Compound & Space group & System & Method & Remark & Result \\
\hline
In3Au2IrY3 & P-62m, no. 189 & - & DFT-r2SCAN & - & formation energy per atom -0.88 eV atom⁻¹ \\
C15 Cr2Nb & Fd-3m, no. 227 & palladium at the chromium position, on 1 of 16 sublattice sites & r²SCAN+rVV10 & - & energy of substitution 0.21 eV \\
CsRbCa2Bi2 & P4mm & neutral Bi interstitial, 24-atom cell, from the pure elements & DFT-HSE06 & doubtful: it includes the strain energy of another functional's geometry & formation energy 1.29 eV \\
AuLaBaTe3 & P21/m, no. 11 & - & HSE12 & - & calculated maximum bandgap in the neighbourhood of the Fermi energy 1.359 eV; calculated E_gap (HOMO-LUMO) 1.359 eV \\
HgAgRbSe2 (010) & C2/m, no. 12 & 6.6-Å-thick slab & DFT-PBEsol & - & E_vac − E_CBM 3.25 eV \\
V4N2PAs (11-20) & P-6m2, no. 187 & 4.5-Å-thick slab & DFT-PBEsol & - & E_surf 1.89 J m-2 \\
Ta2ScK3O9 & P-3m1, no. 164 & neutral oxygen vacancy (next to 1 Sc and 1 Ta), 30-atom simulation cell & vdW-DF & - & DOS near EF (about ±0.4 eV) 0.375 states/eV per atom \\
Pd2RhFe3 (100) & Cmmm, no. 65 & 5.7-Å-thick slab & DFT-r2SCAN & - & DOS near EF (about ±0.2 eV) 0.847 states/eV per atom; near-EF spin polarization -70.10 %; maximum atom-resolved spin moment 3.372 Bohr magnetons \\
MnAl (manganese aluminum) & Pm-3m, no. 221 & indium at the manganese position, on 1 of 16 sublattice sites & DFT-HSE06 & - & energy of substitution 1.68 eV \\
Pt2Mg & I41/amd, no. 141 & neutral magnesium-on-platinum antisite defect (next to 4 Mg and 8 Pt), 24-atom simulation cell & DFT-r2SCAN & - & mean radial shift ⟨Δr⟩ of the defect's first neighbours (negative if inward) 0.022 angstrom; maximum host-atom displacement 0.116 angstrom \\
Sn6SiO8 & I-4m2, no. 119 & bismuth at the tin position, on 1 of 12 sublattice sites & mBJ & - & net spin magnetic moment per cell 1 Bohr magnetons; maximum atom-resolved spin moment 0.478 Bohr magnetons \\
In4Si & P-1 & - & DFT-r2SCAN & - & formation energy per atom 0.17 eV atom⁻¹ \\
Sn2FeBa3O9 & P-3m1, no. 164 & yttrium at the barium position (site 2 of 2), on 1 of 9 sublattice sites & DFT-HSE06 & - & net spin magnetic moment per cell 13 Bohr magnetons; maximum atom-resolved spin moment 4.110 Bohr magnetons \\
Mo2TiWS8 & Imm2, no. 44 & neutral titanium-on-molybdenum antisite defect, 24-atom simulation cell & r²SCAN+D3(BJ) & - & mean radial shift ⟨Δr⟩ of the defect's first neighbours (negative if inward) -0.004 angstrom; maximum host-atom displacement 0.016 angstrom \\
B2 CuPd & Pm-3m, no. 221 & niobium at the palladium position, on 1 of 16 sublattice sites & DFT-r2SCAN & doubtful: the average over energy may be far from the value at the Fermi level itself, and can even change the other way & DOS near EF (about ±0.4 eV) 0.470 states/eV per atom \\
Ru3WSi2 & P4/mmm, no. 123 & germanium at the silicon position, 12.5% Ge doping & DFT-r2SCAN & - & DOS near EF (about ±0.4 eV) 0.403 states/eV per atom \\